Computed values

Formula, Space group, System, Theory, Energy difference ΔE with respect to the unstrained lattice [meV per atom], avg. in-plane stress (+ = tension) [GPa]
TiPt2S3Se3, Cm, -0.75% biaxial strain in the (001) plane, rVV10, 1.087, -1.105
KSnH, Ama2, -1% biaxial strain in the (001) plane, PBEsol, 0.733, -0.388